First-principles data

At the r²SCAN level, a TiV2In(311) slab (Fm-3m) shows a surface energy per unit area of 1.78 J m⁻².
At the r²SCAN level, Ca2Cu5N3 (Amm2) shows a crystallographic density D_x of 5.58 g/cc, an energy relative to competing phases of 54 meV/atom, a cohesion energy of 4.14 eV per atom and a total density of states (TDOS) at E_F of 0.24 per eV per atom.
According to r²SCAN+rVV10, GeIr2O7 (P2_1/c) has a ΔE_f of -1.12 eV per atom.
According to r²SCAN, Os2TaAl (P4/mmm) has a crystallographic density D_x of 16.51 g/cc, a cohesion energy of 7.58 eV per atom and a total density of states (TDOS) at E_F of 0.011 per eV per atom.